1. polar orthorhombic (Pca21) Hf0.5Zr0.5O2 with Al on 3.12% of the cation sites and P on 3.12% of the cation sites, stress-free, Hf15Zr15AlPO64 SQS supercell, one configuration: r²SCAN+rVV10 Z*(Al), mean 3.46 e, Z*(Hf), mean 5.22 e, Z*(Zr), mean 5.27 e, Z*(P), mean 4.07 e, Z*(O), mean -2.58 e